Ti2Ni9Zn intermetallic (space group No. 123), neutral Ni vacancy (V(Ni)) (site 2 of 4), 48-atom cell by GGA-PBEsol → average DOS within approximately ±0.4 eV of the Fermi level 0.858 states/eV per atom, spin polarization ratio near the Fermi energy -15.32 %, total spin moment per cell 3.377 μB, max. atomic spin moment ms 0.284 μB
bismuth aluminum oxide BiAl3O6 (space group No. 5) by GGA-PBEsol (remark: doubtful) → directional harmonic mean hole mass ⟨1/mh*⟩⁻¹ 2.590 m0
niobium iridium gallium antimonide Nb2Ir2GaSb (space group No. 122) by r²SCAN (remark: doubtful) → CBM effective mass 0.27 m0
YBiO2I2, Se replacing I (Se(I)) (next to 1 Bi, 4 I, 4 O and 4 Y) in a sheet, 1 in 8 by HISS → calculated maximum gap around the Fermi energy 1.752 eV, calculated E_gap (HOMO-LUMO) 1.180 eV, total spin moment per cell 1 μB, max. atomic spin moment ms 0.766 μB
La2IrRh3Ga4 intermetallic (space group No. 115), neutral interstitial N (N(i)), 30-atom cell by HISS → average DOS within approximately ±0.4 eV of the Fermi level 0.332 states/eV per atom
palladium copper arsenide Pd2CuAs (space group No. 225), Li replacing Cu (Li(Cu)), 1 in 8 by r²SCAN → average DOS within approximately ±0.4 eV of the Fermi level 0.399 states/eV per atom
NiIn6 intermetallic (space group No. 123), Cd replacing In (Cd(In)) (site 3 of 3), 1 in 24 by r²SCAN (remark: doubtful: the cells may differ in a second way, such as a distortion that only some of them made, so their differences needn't come from the stated change) → substitutional energy 0.1 eV
iridium silicide Ir3Si (space group No. 140), Cd replacing Ir (Cd(Ir)) (12-fold site), 4.17% Cd by HSE12s → average DOS within approximately ±0.4 eV of the Fermi level 0.340 states/eV per atom